Calculated properties

Crystal	Space group	Theory	Remark	Result	experimental value
AgIn2SbTe2	I-4m2, tetragonal	DFT-HSE06	-	E_f -0.34 eV per atom	-
Mo6Fe7 μ phase	-	DFT-r2SCAN	-	mean atomic volume 13.3 Å³ per atom	-
Zr2ZnN	Cmcm, orthorhombic	DFT-r2SCAN	-	density 6.97 g/cc; E_hull (compound itself excluded from the hull) 26 meV/atom; cohesive energy per atom 5.55 eV per atom; N(EF) 0.48 per eV per atom	-
Ag2BeSnS4	I-42m, tetragonal	DFT-r2SCAN	-	mean atomic volume 21.1 Å³ per atom	-
Nb3P	I-4, tetragonal	DFT-r2SCAN	-	shear modulus 78 GPa; Young's modulus E 207 GPa	-
BaBiO2Cl	Cmcm, orthorhombic	r²SCAN+rVV10	-	interband spacing to the next-higher band at the electron band edge 0.82 eV; smallest separation ΔE_min to the next band for near-edge hole states 0.39 eV; hole effective mass in the lightest direction 1.33 m₀; effective hole mass mh* along the direction of largest mass 29.63 m₀; magnitude of the exchange splitting of the valence band edge 0.00 eV; splitting between the top two valence bands at the VBM 0.46 eV	-
U2PdC2	I4/mmm	r²SCAN+rVV10	the magnetic order is undecided	maximum atomic magnetic moment μ_max 1.33 μ_B; magnetization 0.50 T; absolute spin polarisation at the Fermi level 44 %; magnetic energy difference ΔE = E_other − EFM (lowest-energy other order) 0.0 meV per magnetic atom	-
Ho3CoO6	Cmc21, orthorhombic	r²SCAN+rVV10	-	electron band mass 48.66 m₀	-
ScPd7Si2	I4/mmm, tetragonal	DFT-r2SCAN	-	bulk modulus K 170 GPa	-
SrIBr	Pnma, orthorhombic	r²SCAN+rVV10	-	shear modulus 15 GPa; Young's modulus E 40 GPa	-
SrSm2Mo4O16	C2/c	DFT-HSE06	4f levels left out	computed smallest valence-to-conduction band separation at the same k-point 4.92 eV; computed E_gap with SO coupling 4.92 eV	-
chalcopyrite CdSnAs2	-	DFT-r2SCAN	-	density 5.57 g/cc; cohesive energy per atom 2.72 eV per atom; N(EF) 0.001 per eV per atom	density 5.72 g/cm³ (chalcopyrite)